DFT results

At the DFT (PBEsol) level, AlN [P6_3mc] (WZ, uniaxial strain ⊥ (11-20), laterally clamped) (remark: past the first instability in r2SCAN) shows a true tensile stress (at 24% tensile strain) of 47.7 GPa, a true tensile stress (at 27% tensile strain) of 48.4 GPa, a true tensile stress (at 30% tensile strain) of 48.3 GPa, a true tensile stress (at 33% tensile strain) of 47.6 GPa and a true tensile stress (at 36% tensile strain) of 46.4 GPa. At the DFT (PBEsol) level, an ordered alloy with Ge on 1 of 8 Si sites in Si [Fd-3m] (neutral Si7Ge cell of symmetry P-43m, in tension along [111], other stresses relaxed) shows a true tensile stress (at 15% tensile strain) of 18.8 GPa, a true tensile stress (at 17.5% tensile strain) of 19.4 GPa, a true tensile stress (at 18.7% tensile strain) of 19.5 GPa, a true tensile stress (at 20% tensile strain) of 19.4 GPa and a true tensile stress (at 22.5% tensile strain) of 18.9 GPa.